DFT results

DFT-r2SCAN predicts that Er₄Rh₇Ge₆ (Im3̄m) has a plasma frequency of 2.80 eV, a rms Fermi velocity of 3.19 ×10⁵ m/s and a resistivity times mean free path of 21.8 ×10⁻¹⁶ Ω m².
DFT-r2SCAN predicts that LaRhSi (P2₁/c) has a plasma frequency of 1.96 eV, a rms Fermi velocity of 3.25 ×10⁵ m/s, a resistivity times mean free path of 44.4 ×10⁻¹⁶ Ω m², a lowest plasma frequency of 1.81 eV, a highest plasma frequency of 2.19 eV and a resistivity times mean free path along best axis of 35.9 ×10⁻¹⁶ Ω m².
r2SCAN+rVV10 gives AgMgSnSe4 (Imma) a plasma frequency of 2.29 eV, a rms Fermi velocity of 3.75 ×10⁵ m/s, a resistivity times mean free path of 37.7 ×10⁻¹⁶ Ω m², a lowest plasma frequency of 1.37 eV, a highest plasma frequency of 2.95 eV and a resistivity times mean free path along best axis of 23.0 ×10⁻¹⁶ Ω m².
DFT-r2SCAN gives Y₂NiRhGa₄ (Amm2) a plasma frequency of 3.93 eV, a rms Fermi velocity of 4.54 ×10⁵ m/s, a resistivity times mean free path of 15.7 ×10⁻¹⁶ Ω m², a lowest plasma frequency of 2.93 eV, a highest plasma frequency of 4.87 eV and a resistivity times mean free path along best axis of 10.5 ×10⁻¹⁶ Ω m².
DFT-r2SCAN predicts that Co₇Pd (P6̄m2) has a plasma frequency of 6.17 eV, a rms Fermi velocity of 4.47 ×10⁵ m/s, a resistivity times mean free path of 8.44 ×10⁻¹⁶ Ω m², a lowest plasma frequency of 6.11 eV, a highest plasma frequency of 6.28 eV and a resistivity times mean free path along best axis of 6.08 ×10⁻¹⁶ Ω m².
DFT-r2SCAN gives Cr₂CAs (P6₃/mmc) a plasma frequency of 2.95 eV, a rms Fermi velocity of 3.06 ×10⁵ m/s, a resistivity times mean free path of 18.4 ×10⁻¹⁶ Ω m², a lowest plasma frequency of 2.80 eV, a highest plasma frequency of 3.03 eV and a resistivity times mean free path along best axis of 18.2 ×10⁻¹⁶ Ω m².
DFT-r2SCAN gives LaNiAgGa₂ (P4/nmm) a plasma frequency of 4.37 eV, a rms Fermi velocity of 4.81 ×10⁵ m/s, a resistivity times mean free path of 13.1 ×10⁻¹⁶ Ω m², a lowest plasma frequency of 2.77 eV, a highest plasma frequency of 4.98 eV and a resistivity times mean free path along best axis of 10.1 ×10⁻¹⁶ Ω m².
DFT-r2SCAN gives CaSc₃Fe (Pm3̄m) a plasma frequency of 3.09 eV, a rms Fermi velocity of 3.53 ×10⁵ m/s, a resistivity times mean free path of 18.7 ×10⁻¹⁶ Ω m² and a spin polarisation of current of 25 %.
DFT-r2SCAN predicts that Hf₂CuBi (P2₁/m) has a plasma frequency of 3.35 eV, a rms Fermi velocity of 3.88 ×10⁵ m/s, a resistivity times mean free path of 17.6 ×10⁻¹⁶ Ω m², a lowest plasma frequency of 1.81 eV, a highest plasma frequency of 4.51 eV and a resistivity times mean free path along best axis of 9.70 ×10⁻¹⁶ Ω m².
r2SCAN+rVV10 predicts that NiCoS₄ (P2/m) has a plasma frequency of 3.51 eV, a rms Fermi velocity of 5.28 ×10⁵ m/s, a resistivity times mean free path of 22.3 ×10⁻¹⁶ Ω m², a lowest plasma frequency of 2.75 eV, a highest plasma frequency of 3.90 eV and a resistivity times mean free path along best axis of 18.6 ×10⁻¹⁶ Ω m².
DFT-r2SCAN predicts that Zr₂Zn₂InAl (P6̄m2) has a plasma frequency of 2.97 eV, a rms Fermi velocity of 4.19 ×10⁵ m/s, a resistivity times mean free path of 25.1 ×10⁻¹⁶ Ω m², a lowest plasma frequency of 2.37 eV, a highest plasma frequency of 3.90 eV and a resistivity times mean free path along best axis of 15.5 ×10⁻¹⁶ Ω m².
DFT-r2SCAN gives W₂CrIr₉ (P4/mmm) a plasma frequency of 4.92 eV, a rms Fermi velocity of 5.21 ×10⁵ m/s, a resistivity times mean free path of 11.7 ×10⁻¹⁶ Ω m², a lowest plasma frequency of 3.75 eV, a highest plasma frequency of 5.41 eV and a resistivity times mean free path along best axis of 9.57 ×10⁻¹⁶ Ω m².
DFT-r2SCAN predicts that MgPd3 (I4/mmm) has a plasma frequency of 3.81 eV, a rms Fermi velocity of 4.31 ×10⁵ m/s, a resistivity times mean free path of 16.7 ×10⁻¹⁶ Ω m², a lowest plasma frequency of 3.79 eV, a highest plasma frequency of 3.85 eV and a resistivity times mean free path along best axis of 15.8 ×10⁻¹⁶ Ω m².
DFT-r2SCAN predicts that ZrTaAl₄ (F4̄3m) has a plasma frequency of 4.27 eV, a rms Fermi velocity of 5.68 ×10⁵ m/s and a resistivity times mean free path of 16.1 ×10⁻¹⁶ Ω m².
DFT-r2SCAN predicts that Hf3CoIn (P21/m) has a plasma frequency of 2.93 eV, a rms Fermi velocity of 3.05 ×10⁵ m/s, a resistivity times mean free path of 19.0 ×10⁻¹⁶ Ω m², a lowest plasma frequency of 1.72 eV, a highest plasma frequency of 4.01 eV and a resistivity times mean free path along best axis of 10.6 ×10⁻¹⁶ Ω m².
DFT-r2SCAN gives MgIn₅Sn₂ (Pbam) a plasma frequency of 7.36 eV, a rms Fermi velocity of 11.1 ×10⁵ m/s, a resistivity times mean free path of 10.5 ×10⁻¹⁶ Ω m², a lowest plasma frequency of 7.07 eV, a highest plasma frequency of 7.66 eV and a resistivity times mean free path along best axis of 9.95 ×10⁻¹⁶ Ω m².
DFT-r2SCAN gives MgPt₇In₂P₂ (I4/mmm) a plasma frequency of 3.89 eV, a rms Fermi velocity of 5.46 ×10⁵ m/s, a resistivity times mean free path of 19.4 ×10⁻¹⁶ Ω m², a lowest plasma frequency of 3.05 eV, a highest plasma frequency of 4.25 eV and a resistivity times mean free path along best axis of 16.5 ×10⁻¹⁶ Ω m².
DFT-r2SCAN predicts that ScPt2Si3 (C2/m) has a plasma frequency of 3.10 eV, a rms Fermi velocity of 3.87 ×10⁵ m/s, a resistivity times mean free path of 22.1 ×10⁻¹⁶ Ω m², a lowest plasma frequency of 2.08 eV, a highest plasma frequency of 3.63 eV and a resistivity times mean free path along best axis of 14.9 ×10⁻¹⁶ Ω m².
DFT-r2SCAN gives YScCr2B8 (Pmc21) a plasma frequency of 0.74 eV, a rms Fermi velocity of 2.30 ×10⁵ m/s, a resistivity times mean free path of 216 ×10⁻¹⁶ Ω m², a lowest plasma frequency of 0.63 eV, a highest plasma frequency of 0.79 eV and a resistivity times mean free path along best axis of 182 ×10⁻¹⁶ Ω m².
DFT-r2SCAN gives Zr₆Ni₂₀P₁₃ (P6̄) a plasma frequency of 1.66 eV, a rms Fermi velocity of 1.63 ×10⁵ m/s, a resistivity times mean free path of 33.7 ×10⁻¹⁶ Ω m², a lowest plasma frequency of 1.15 eV, a highest plasma frequency of 2.38 eV and a resistivity times mean free path along best axis of 17.9 ×10⁻¹⁶ Ω m².
DFT-r2SCAN gives Pt₂InSi₂ (C2/m) a plasma frequency of 4.90 eV, a rms Fermi velocity of 8.41 ×10⁵ m/s, a resistivity times mean free path of 17.7 ×10⁻¹⁶ Ω m², a lowest plasma frequency of 4.46 eV, a highest plasma frequency of 5.36 eV and a resistivity times mean free path along best axis of 14.9 ×10⁻¹⁶ Ω m².
DFT-r2SCAN predicts that Ba₂Al₄Ge₃Si (P4̄m2) has a plasma frequency of 5.48 eV, a rms Fermi velocity of 8.67 ×10⁵ m/s, a resistivity times mean free path of 15.9 ×10⁻¹⁶ Ω m², a lowest plasma frequency of 1.53 eV, a highest plasma frequency of 6.63 eV and a resistivity times mean free path along best axis of 11.2 ×10⁻¹⁶ Ω m².
DFT-r2SCAN gives Yb₂Ru₃Ga₁₀ (P4/mbm) a plasma frequency of 1.44 eV, a rms Fermi velocity of 1.38 ×10⁵ m/s, a resistivity times mean free path of 38.1 ×10⁻¹⁶ Ω m², a lowest plasma frequency of 1.36 eV, a highest plasma frequency of 1.48 eV and a resistivity times mean free path along best axis of 35.6 ×10⁻¹⁶ Ω m².
DFT-r2SCAN predicts that Ni₂RhGa (I4̄m2) has a plasma frequency of 4.96 eV, a rms Fermi velocity of 4.24 ×10⁵ m/s, a resistivity times mean free path of 12.0 ×10⁻¹⁶ Ω m², a lowest plasma frequency of 4.40 eV, a highest plasma frequency of 5.93 eV and a resistivity times mean free path along best axis of 9.75 ×10⁻¹⁶ Ω m².